crystal & system & method & remark & result \\
\hline
C dangling bond (backed by three Si) with added OH near the interface of SiO2 on the polar faces of 4H-SiC & 4H-SiC(0001̄) C-face/SiO₂, interface no. 2, 0.9 Å on the semiconductor side & HSE06 & one site in one model & net spin moment, q = +1 1 Bohr magnetons; peak single-atom spin from Hirshfeld population analysis, on C, in the +1 charge state 0.18 Bohr magnetons \\
4H-SiC & carbon divacancy (VC–VC), hk configuration on C sites, total magnetic moment 1 μ_B for q = +3 and 0 μ_B for q = +2 & HSE06 & the pair isn't bound at some charges; such energies were too low in their lab check & vertical emission energy for radiative electron capture at charge state +3 2.09 eV; optical ionization energy (vertical) for hole detrapping from charge +3 1.05 eV \\